Computed values

1. Si(111) surface with each topmost Si atom bonded to one H atom, etch step (*Si)GeHCl2 + HF(g) + H2O(g) → *SiH + GeHCl2F(g) + H2O(g) (HF breaking the last Ge-Si back bond, with H2O as the proton's relay), simulation cell of 1.15 nm²: transition-state theory on HSE06-D3(BJ)//r²SCAN+rVV10 with a ωB97M-V cluster correction (remark: r2SCAN+rVV10 missed its lab check on barriers) decadic logarithm of the barrier-crossing rate constant in s⁻¹ from the adsorbed state at 25 °C -27.1, decadic logarithm of the barrier-crossing rate constant in s⁻¹ from the adsorbed state at 250 °C -10.9, decadic logarithm of the barrier-crossing rate constant in s⁻¹ from the adsorbed state at 600 °C -2.2
2. amorphous SiO2 with 1.4 × 10¹⁴ free OH groups/cm², etch step (*O)3Si(OH) + HF(g) + H2O(g) → (*O)3SiF + H2O(g) + H2O(g) (HF replacing OH, with H2O as the proton's relay), Si site with initial Si-O bond lengths of 1.62, 1.64, 1.64 and 1.66 Å, cleavage of the 1.62 Å bond, 1.45 nm² surface cell: transition-state theory on rev-vdW-DF2//r²SCAN+rVV10 (remark: r2SCAN+rVV10 missed its lab check on barriers; a lower adsorbed state, with the proton already passed, may exist; one patch of a glass that a learned potential made; one site of one small amorphous model; other bonds change too; the products lie above the transition state; the surface is metastable, as it has a lower form) decadic logarithm of the barrier-crossing rate constant in s⁻¹ from the adsorbed state at 25 °C 1.8, decadic logarithm of the barrier-crossing rate constant in s⁻¹ from the adsorbed state at 250 °C 6.1, decadic logarithm of the barrier-crossing rate constant in s⁻¹ from the adsorbed state at 600 °C 8.2
3. otherwise H-terminated Ge(001)-2×1 with +1.5% in-plane strain, reaction Cl* + H* → HCl(g) (recombinative desorption) with one atom from each of two neighbouring top atoms that aren't dimerised (GeH-Cl and GeH-H), A = 2.64 nm² per surface cell: transition-state theory on HSE06-D3(BJ)//r²SCAN+rVV10 (remark: r2SCAN+rVV10 missed its lab check on barriers; a lower path may exist) lg(k/s⁻¹) at 300 °C -3.8, lg(k/s⁻¹) at 400 °C -1.2, lg(k/s⁻¹) at 500 °C 0.6
4. amorphous InGaZnO4 with 6.9 OH groups per square nanometer, reaction O-H* + O-Sn(NMe2)3* → (O)2Sn(NMe2)2* + HNMe2 (later ligand exchange; following O-H* + Sn(NMe2)4 → O-Sn(NMe2)3* + HNMe2; the grafted Sn is bonded to two O of the surface), A = 1.16 nm² per surface cell: transition-state theory on r²SCAN+rVV10 (remark: this method missed its lab check on barriers; one patch of a glass that a learned potential made; the products lie above the transition state) lg(k/s⁻¹) at 100 °C 1.2, lg(k/s⁻¹) at 200 °C 3.5, lg(k/s⁻¹) at 300 °C 4.9, lg(k/s⁻¹) at 400 °C 6.0